Relaxed structures from a DFT study of the ligand transfer F* + B(CH3)3 → CH3* + BF(CH3)2, which hands CH3 to a top La atom (originally bonded to 9 F) on LaF3(0001)

They can include metastable forms and reference structures, such as a clean host or a free molecule. Learned potentials proposed many of the starting structures, and made any amorphous part.

A slab (BC3F81H9La27), relaxed in r2SCAN+rVV10 with the first 24 atoms held:
121
Lattice="12.3864 0 0 6.1932 10.727 0 0 0 27.5" pbc="T T F"
F 9.851 0.834 6.003
F 6.738 0.966 6.004
F 1.99 1.778 6.003
F 3.66 4.408 6.004
F 12.938 4.535 6
F 8.18 5.353 6.004
F 9.845 7.982 6
F 6.738 8.114 6.003
F 14.376 8.937 6
F 10.323 3.577 6.57
F 16.513 7.152 6.57
F 10.322 10.725 6.57
F 0 0 7.025
F 6.193 3.575 7.03
F 12.386 7.151 7.018
La 8.314 2.275 7.205
La 4.007 2.389 7.205
La 12.455 2.486 7.204
La 14.505 5.848 7.205
La 10.198 5.968 7.205
La 6.259 6.062 7.205
La 8.312 9.424 7.204
La 16.392 9.543 7.204
La 12.455 9.638 7.205
F 8.26 0 8.012
F 2.063 3.574 8.011
F 8.257 7.153 8.011
F 2.273 0.899 8.414
F 5.836 1.159 8.41
F 10.471 1.516 8.408
F 8.462 4.478 8.41
F 12.031 4.733 8.407
F 4.279 5.091 8.42
F 14.66 8.054 8.408
F 5.835 8.309 8.41
F 10.468 8.671 8.412
F 8.125 2.134 9.607
F 12.663 2.372 9.609
F 3.977 2.623 9.614
F 14.307 5.716 9.607
F 6.479 5.976 9.614
F 10.181 6.207 9.601
F 8.108 9.298 9.611
F 12.669 9.538 9.602
F 16.389 9.778 9.615
F 4.131 0.005 10.383
F 10.319 3.582 10.366
F 4.127 7.139 10.379
La 2.11 1.215 10.843
La 6.191 1.151 10.835
La 10.285 1.228 10.831
F 6.198 3.58 10.826
La 12.378 4.726 10.827
La 8.298 4.797 10.83
La 6.186 8.29 10.835
La 10.284 8.372 10.837
La 14.492 8.362 10.829
La 4.089 4.783 10.858
F 12.386 7.154 10.856
F 18.577 10.725 10.915
F 14.437 3.577 11.274
F 8.258 7.162 11.266
F 14.463 10.722 11.264
F 4.277 2.145 12.087
F 12.081 2.432 12.069
F 8.42 2.648 12.072
F 10.449 5.706 12.054
F 5.888 5.965 12.095
F 14.611 6.21 12.069
F 16.634 9.213 12.084
F 12.094 9.551 12.06
F 8.449 9.783 12.076
F 6.62 1.112 13.216
F 8.126 5.181 13.236
F 10.122 0.881 13.25
F 1.898 1.522 13.264
F 3.834 4.464 13.269
F 12.697 4.786 13.263
F 10.145 8.06 13.276
F 6.579 8.301 13.265
F 14.287 8.623 13.263
F 4.138 0.047 13.696
F 10.295 3.566 13.679
F 4.156 7.093 13.77
La 4.054 2.321 14.522
La 8.358 2.353 14.474
La 12.294 2.477 14.469
F 6.2 3.593 14.513
La 10.273 5.841 14.458
La 14.52 5.982 14.461
La 6.218 6.075 14.509
La 16.469 9.409 14.471
La 8.392 9.573 14.474
La 12.319 9.647 14.459
F 12.381 0.002 14.644
F 12.372 7.157 14.691
F 14.383 3.601 15.087
F 8.3 7.183 15.128
F 14.473 10.693 15.1
F 5.766 1.014 15.608
F 8.656 4.421 15.627
F 2.505 0.859 15.682
F 10.378 1.764 15.675
F 11.807 4.524 15.68
F 4.208 5.168 15.675
F 14.925 7.981 15.672
F 5.683 8.151 15.677
F 10.403 9.003 15.688
H 5.127 2.747 17.054
H 6.679 4.945 17.112
H 3.336 2.89 17.201
B 4.411 4.893 17.409
H 5.963 6.564 17.419
C 4.303 3.302 17.521
H 14.596 5.33 17.629
C 5.879 5.492 17.634
H 15.609 6.785 17.757
C 15.563 5.717 17.982
H 4.372 3.026 18.579
H 6.145 5.394 18.692
H 15.523 5.624 19.073

A slab (BC3F81H9La27), relaxed in r2SCAN+rVV10 with the first 24 atoms held:
121
Lattice="12.3864 0 0 6.1932 10.727 0 0 0 27.5" pbc="T T F"
F 9.851 0.834 6.003
F 6.738 0.966 6.004
F 1.99 1.778 6.003
F 3.66 4.408 6.004
F 12.938 4.535 6
F 8.18 5.353 6.004
F 9.845 7.982 6
F 6.738 8.114 6.003
F 14.376 8.937 6
F 10.323 3.577 6.57
F 16.513 7.152 6.57
F 10.322 10.725 6.57
F 0 0 7.025
F 6.193 3.575 7.03
F 12.386 7.151 7.018
La 8.314 2.275 7.205
La 4.007 2.389 7.205
La 12.455 2.486 7.204
La 14.505 5.848 7.205
La 10.198 5.968 7.205
La 6.259 6.062 7.205
La 8.312 9.424 7.204
La 16.392 9.543 7.204
La 12.455 9.638 7.205
F 2.064 3.574 8.014
F 8.256 7.154 8.016
F 14.452 10.726 8.016
F 2.278 0.902 8.409
F 5.837 1.154 8.419
F 10.467 1.521 8.412
F 8.468 4.478 8.409
F 12.03 4.726 8.411
F 4.273 5.091 8.409
F 14.662 8.055 8.406
F 5.839 8.305 8.407
F 10.462 8.673 8.407
F 8.114 2.142 9.611
F 12.664 2.359 9.61
F 3.985 2.627 9.615
F 14.297 5.721 9.601
F 6.473 5.957 9.607
F 10.191 6.209 9.602
F 8.099 9.314 9.616
F 12.664 9.517 9.607
F 16.403 9.785 9.608
F 4.14 0.005 10.372
F 10.318 3.575 10.371
F 4.124 7.145 10.355
La 2.114 1.208 10.835
La 10.281 1.223 10.845
La 12.377 4.72 10.839
La 4.084 4.79 10.83
La 8.297 4.784 10.836
La 6.176 8.294 10.829
La 10.288 8.372 10.83
La 14.491 8.353 10.829
La 6.197 1.151 10.858
F 6.186 3.578 10.869
F 12.384 7.148 10.896
F 6.196 10.726 10.951
F 14.442 3.57 11.266
F 8.255 7.165 11.262
F 14.456 10.714 11.267
F 4.26 2.109 12.095
F 12.076 2.441 12.073
F 8.409 2.623 12.082
F 10.437 5.685 12.056
F 5.88 5.989 12.07
F 14.623 6.188 12.052
F 16.61 9.236 12.066
F 12.09 9.564 12.069
F 8.492 9.789 12.083
F 3.864 4.45 13.241
F 8.1 5.152 13.221
F 10.141 0.882 13.261
F 6.593 1.11 13.267
F 1.897 1.522 13.264
F 12.709 4.776 13.274
F 10.181 8.057 13.262
F 6.547 8.347 13.252
F 14.267 8.585 13.262
F 10.277 3.558 13.697
F 4.148 7.135 13.681
F 4.169 0.05 13.769
La 4.021 2.343 14.505
La 8.348 2.356 14.523
La 12.281 2.477 14.475
La 10.261 5.842 14.459
La 14.576 5.982 14.459
La 6.159 6.061 14.472
La 16.487 9.408 14.468
La 8.39 9.564 14.467
La 12.33 9.579 14.464
F 6.173 3.575 14.556
F 12.386 7.135 14.724
F 6.195 10.721 14.676
F 14.403 3.594 15.104
F 8.272 7.187 15.078
F 14.464 10.659 15.064
F 8.642 4.486 15.616
F 4.214 5.298 15.633
F 2.496 0.85 15.676
F 5.808 1.049 15.674
F 10.384 1.739 15.682
F 11.778 4.498 15.687
F 14.952 7.974 15.678
F 5.665 8.096 15.679
F 10.389 8.937 15.671
H 7.445 3.059 17.055
H 4.767 3.279 17.125
H 8.231 1.443 17.189
B 5.96 1.354 17.414
H 3.734 1.843 17.438
C 7.387 2.065 17.517
H 12.898 9.96 17.606
C 4.701 2.313 17.651
H 11.13 10.09 17.76
C 12.076 10.593 17.975
H 7.598 2.258 18.575
H 4.657 2.598 18.707
H 12.193 10.595 19.064

A slab (BC3F81H9La27), relaxed in r2SCAN+rVV10 with the first 24 atoms held:
121
Lattice="12.3864 0 0 6.1932 10.727 0 0 0 27.5" pbc="T T F"
F 9.851 0.834 6.003
F 6.738 0.966 6.004
F 1.99 1.778 6.003
F 3.66 4.408 6.004
F 12.938 4.535 6
F 8.18 5.353 6.004
F 9.845 7.982 6
F 6.738 8.114 6.003
F 14.376 8.937 6
F 10.323 3.577 6.57
F 16.513 7.152 6.57
F 10.322 10.725 6.57
F 0 0 7.025
F 6.193 3.575 7.03
F 12.386 7.151 7.018
La 8.314 2.275 7.205
La 4.007 2.389 7.205
La 12.455 2.486 7.204
La 14.505 5.848 7.205
La 10.198 5.968 7.205
La 6.259 6.062 7.205
La 8.312 9.424 7.204
La 16.392 9.543 7.204
La 12.455 9.638 7.205
F 8.258 0.001 8.006
F 2.065 3.575 8.004
F 8.256 7.15 8.004
F 2.27 0.895 8.418
F 5.832 1.161 8.416
F 10.477 1.518 8.415
F 8.465 4.472 8.412
F 12.03 4.741 8.416
F 4.282 5.096 8.42
F 14.652 8.047 8.413
F 5.834 8.314 8.41
F 10.476 8.666 8.408
F 8.125 2.129 9.606
F 12.679 2.402 9.61
F 3.969 2.628 9.61
F 14.318 5.7 9.611
F 6.486 5.978 9.605
F 10.162 6.204 9.605
F 8.128 9.272 9.604
F 12.672 9.547 9.607
F 16.359 9.777 9.606
F 4.129 0.003 10.393
F 10.325 3.574 10.393
F 16.513 7.151 10.393
F 0.003 0 10.827
La 6.193 1.149 10.841
La 2.105 1.221 10.847
La 10.284 1.213 10.84
F 6.191 3.579 10.83
La 12.39 4.718 10.847
La 4.084 4.789 10.848
La 8.299 4.789 10.83
F 12.384 7.149 10.833
La 6.192 8.297 10.83
La 10.282 8.369 10.829
La 14.489 8.365 10.841
F 8.257 0 11.289
F 2.064 3.576 11.299
F 8.258 7.151 11.29
F 4.263 2.138 12.074
F 12.105 2.39 12.073
F 8.403 2.622 12.064
F 10.456 5.702 12.061
F 5.904 5.97 12.062
F 14.599 6.199 12.074
F 16.649 9.29 12.064
F 12.107 9.544 12.065
F 8.412 9.781 12.06
F 6.547 8.318 13.25
F 10.126 0.902 13.265
F 6.54 1.17 13.267
F 1.913 1.522 13.282
F 3.921 4.473 13.284
F 12.747 4.735 13.282
F 8.102 5.084 13.252
F 10.124 8.049 13.251
F 14.297 8.656 13.265
F 10.314 3.57 13.66
F 16.515 7.162 13.66
F 10.33 10.722 13.66
La 4.085 2.261 14.491
La 8.373 2.395 14.469
La 12.304 2.484 14.49
La 10.257 5.852 14.457
La 14.579 5.983 14.491
La 6.133 6.071 14.456
La 16.467 9.432 14.469
La 8.383 9.531 14.457
La 12.319 9.629 14.469
F 0.004 0.006 14.663
F 6.186 3.577 14.669
F 12.389 7.145 14.667
F 8.256 0 15.089
F 2.065 3.577 15.129
F 8.258 7.151 15.096
F 2.567 0.774 15.669
F 5.656 0.94 15.682
F 10.375 1.778 15.679
F 8.714 4.416 15.666
F 11.773 4.54 15.669
F 4.239 5.418 15.671
F 14.935 8.005 15.681
F 5.664 8.128 15.664
F 10.398 8.912 15.666
H 1.032 1.638 17.22
H 4.262 3.652 17.217
H 13.289 5.443 17.216
H 3.657 1.971 17.497
H 12.265 3.003 17.497
H 15.047 5.761 17.497
B 2.066 3.578 17.657
C 13.239 2.579 17.752
C 3.537 3.028 17.751
C 14.193 5.128 17.75
H 13.16 2.274 18.805
H 3.843 3.113 18.803
H 13.966 5.35 18.803

A slab (CF80H3La27), relaxed in r2SCAN+rVV10 with the first 24 atoms held:
111
Lattice="12.3864 0 0 6.1932 10.727 0 0 0 27.5" pbc="T T F"
F 9.851 0.834 6.003
F 6.738 0.966 6.004
F 1.99 1.778 6.003
F 3.66 4.408 6.004
F 12.938 4.535 6
F 8.18 5.353 6.004
F 9.845 7.982 6
F 6.738 8.114 6.003
F 14.376 8.937 6
F 10.323 3.577 6.57
F 16.513 7.152 6.57
F 10.322 10.725 6.57
F 0 0 7.025
F 6.193 3.575 7.03
F 12.386 7.151 7.018
La 8.314 2.275 7.205
La 4.007 2.389 7.205
La 12.455 2.486 7.204
La 14.505 5.848 7.205
La 10.198 5.968 7.205
La 6.259 6.062 7.205
La 8.312 9.424 7.204
La 16.392 9.543 7.204
La 12.455 9.638 7.205
F 8.257 0.002 8.01
F 2.066 3.577 8.011
F 8.256 7.149 8.012
F 2.273 0.9 8.411
F 5.835 1.153 8.421
F 10.47 1.52 8.415
F 8.474 4.474 8.417
F 12.029 4.733 8.411
F 4.273 5.102 8.414
F 14.656 8.052 8.408
F 5.835 8.308 8.413
F 10.471 8.665 8.406
F 8.108 2.139 9.611
F 12.673 2.387 9.605
F 3.991 2.638 9.605
F 14.299 5.721 9.61
F 6.479 5.948 9.606
F 10.191 6.207 9.61
F 8.117 9.286 9.608
F 12.67 9.525 9.611
F 16.365 9.784 9.605
F 4.129 0 10.366
F 10.318 3.568 10.387
F 4.131 7.155 10.372
La 6.188 1.145 10.848
La 2.105 1.213 10.838
La 10.283 1.211 10.842
La 12.379 4.719 10.837
La 4.091 4.799 10.838
La 8.299 4.782 10.843
La 6.194 8.294 10.838
La 10.285 8.372 10.834
La 14.495 8.359 10.835
F 6.189 3.575 10.903
F 12.387 7.153 10.911
F 6.195 10.723 10.87
F 8.251 -0.001 11.298
F 2.068 3.578 11.286
F 8.26 7.147 11.283
F 4.233 2.095 12.058
F 12.107 2.411 12.061
F 8.413 2.594 12.07
F 10.427 5.684 12.069
F 5.912 6.005 12.061
F 14.64 6.185 12.065
F 16.63 9.276 12.059
F 12.088 9.599 12.07
F 8.445 9.771 12.07
F 10.149 8.043 13.25
F 14.278 8.637 13.25
F 10.162 0.902 13.262
F 6.473 1.217 13.333
F 1.897 1.475 13.264
F 3.994 4.478 13.265
F 12.738 4.761 13.253
F 8.077 5.031 13.272
F 6.531 8.35 13.258
F 10.332 3.58 13.663
F 16.512 7.156 13.662
F 10.336 10.715 13.717
La 4.096 2.257 14.464
La 8.388 2.418 14.471
La 12.32 2.48 14.467
La 10.279 5.855 14.473
La 14.572 5.971 14.469
La 6.104 6.05 14.466
La 16.47 9.423 14.463
La 8.373 9.542 14.476
La 12.315 9.623 14.475
F 6.194 3.579 14.74
F 12.393 7.146 14.686
F 6.191 10.724 14.697
F 8.261 0.001 15.043
F 2.077 3.571 15.063
F 8.244 7.138 15.059
F 2.536 0.826 15.678
F 10.389 1.794 15.674
F 8.771 4.418 15.688
F 11.86 4.533 15.666
F 4.18 5.384 15.684
F 14.92 8.002 15.665
F 5.647 8.1 15.669
F 10.377 8.866 15.666
C 5.668 0.969 16.325
H 6.665 1.342 16.61
H 5.562 0.025 16.889
H 4.983 1.617 16.903
